{"compound": "CuHfSi", "space_group": "Pnma, #62", "system": "(013) face", "method": "DFT-r2SCAN", "surface energy [J m⁻²]": 2.07}
{"compound": "BaNaO6ReTa", "space_group": "F-43m, #216", "system": "(211) face", "method": "DFT-PBEsol", "surface energy [J m⁻²]": 1.43}
{"compound": "Be2C2SSc2", "space_group": "P6_3/mmc, #194", "system": "(10-11) face", "method": "DFT-r2SCAN", "remark": "may be polar", "surface energy [J m⁻²]": 1.53}
{"compound": "GeHfMn", "space_group": "P-62m, #189", "system": "(11-21) face", "method": "DFT-r2SCAN", "surface energy [J m⁻²]": 1.79}